DFT results

CsTl2O2F3 [R-3m] was studied in DFT-HSE06, where its computed minimum direct band gap equals 1.68 eV.
Mn₂Fe₂Se₅ [P1] was studied in DFT-r2SCAN, where its computed minimum direct band gap equals 0.69 eV.
NaIrS₂ [P3̄m1] was studied in DFT-HSE06, where its computed minimum direct band gap equals 2.38 eV.
Within DFT-PBE, RbNiCrF₆ [F4̄3m] is found to have a computed minimum direct band gap of 1.49 eV.
Within HSE06+D3, diamminenickel(II) chloride (Ni(NH₃)₂Cl₂) [C2/m] is found to have a computed minimum direct band gap of 4.37 eV and a theoretical density of 2.39 g/cm^3.
K₂AgNbS₄ [Fddd] was studied in DFT-HSE06, where its computed minimum direct band gap equals 3.06 eV.
Within r²SCAN0, NaLi₃Cl₄ [Pm3̄m] is found to have a computed minimum direct band gap of 8.56 eV, a theoretical density of 2.12 g/cm^3 and a signed distance to the hull of all other phases (positive above) of 30 meV per atom.
ZrNBr [R-3m] was studied in DFT-HSE06, where its computed minimum direct band gap equals 3.07 eV.
KAgZnF₄ [I4mm] was studied in DFT-HSE06, where its computed minimum direct band gap equals 4.83 eV, its theoretical density equals 4.59 g/cm^3 and its signed distance to the hull of all other phases (positive above) equals 40 meV per atom.
cubic perovskite CsCaF3 [Pm-3m] was studied in DFT-HSE06, where its computed minimum direct band gap equals 9.35 eV.
Within DFT-HSE06, LiTaOF4 [I-4] is found to have a computed minimum direct band gap of 6.12 eV.
Within DFT-HSE06, scheelite-type yttrium arsenate is found to have a computed minimum direct band gap of 6.14 eV.
Within DFT-HSE06, Lu₃AuO₄ [Cmcm] is found to have a computed minimum direct band gap of 2.26 eV.
Within DFT-HSE06, lead hexaselenohypodiphosphate (Pb₂P₂Se₆) [P2₁/c] is found to have a computed minimum direct band gap of 2.50 eV.
Rb₄N₅(N₃)I₂ [Amm2] was studied in r²SCAN+rVV10, where its computed minimum direct band gap equals 3.48 eV.
V₂MoO₈ [P1] was studied in DFT-HSE06, where its computed minimum direct band gap equals 3.97 eV.